GdNi4As2 (P42/mnm), (100) surface, 7.2 Å film | PBEsol | mean distance to the nearest neighbour 2.386 Å | distance between the film's outermost nuclei 6.807 Å | shortest distance between two atoms 2.245 Å